1. Ru (P63/mmc), solute Au on the (0001) surface, unreconstructed, with the A step (close-packed, with a square microfacet), on the vicinal (01-19) surface with terraces 10.5 Å wide on average, between A and B steps in turn, one Au per 8.1 Å of step, with Au as an adatom on the terrace, in an fcc hollow: DFT-PBEsol (remark: converged only to about 0.04 eV) ΔΦ relative to the clean surface -0.11 eV
2. Cu (Fm-3m), Si impurity on the (111) surface, substitutional Si on a first-layer Cu site at the base of the {100}-microfaceted (A) step of unreconstructed (557), terrace width 12.4 Å, Si spacing 7.6 Å along the step: DFT-PBEsol (remark: converged only to about 0.04 eV) ΔΦ relative to the clean surface 0.04 eV
3. Ni (Fm-3m), Au impurity on the (111) surface, unreconstructed vicinal (332) surface, close-packed B-type steps (triangular microfacet), terrace width 11.3 Å, Au adatom in an fcc hollow site on the terrace, one per 7.3 Å of step length: DFT-PBEsol (remark: converged only to about 0.04 eV) ΔΦ relative to the clean surface -0.29 eV
4. Pt (Fm-3m), atomic S adsorbate on the (111)-oriented surface, fcc-site S* at the step with bonds to 2 Pt(edge) and 1 Pt(terrace), 1 S* per 8.3 Å of close-packed B step (triangular microfacet), unreconstructed vicinal (332), 12.8 Å terraces: DFT-PBEsol (remark: converged only to about 0.04 eV) ΔΦ relative to the clean surface -0.09 eV
5. Mo (Im-3m), Ag impurity on the (110) surface, one terrace-adsorbed Ag atom per 8.1 Å of ledge, on an unreconstructed vicinal (5 4 -1) face with ledges along [1-11] and terraces 11.5 Å across: DFT-PBEsol (remark: converged only to about 0.04 eV) ΔΦ relative to the clean surface -0.23 eV